Calculated properties

DFT (PBE) predicts that Ti2RuC [P63/mmc] (remark: doubtful: it includes the strain energy of another functional's geometry) has a formation energy of -0.62 eV/atom.
revPBE gives tetragonal ZrTiW2N4 [#119] (remark: doubtful: it includes the strain energy of another functional's geometry) a formation energy of -0.79 eV/atom.
MACE-MPA-0 (machine-learned potential) gives tetragonal NiPtCu2 [#139] a formation energy of -0.07 eV/atom.
DFT (PBE) gives tetragonal TaMo3 [#123] a formation energy of -0.12 eV/atom.
WC predicts that trigonal Hf3MoAl2N2 [#156] (remark: doubtful: it includes the strain energy of another functional's geometry) has a formation energy of -0.94 eV/atom.
PET-OMAD-S (machine-learned potential) gives cubic Y3PbS4 [#221] a formation energy of -1.65 eV/atom.
DFT (PBEsol) predicts that B2 cobalt monoaluminide [#221] has a formation energy of -0.62 eV/atom. Measurements on CoAl (Pm-3m) find a formation enthalpy of -0.56 eV/atom.
DFT (PBEsol) gives AgBiTe2 [R-3m] a formation energy of -0.14 eV/atom.